Task: estimate the GFN1-xTB (tight binding) result for SnSi₆C₇ in R3m (at 4 GPa).
Answer: calculated direct band gap 2.547 eV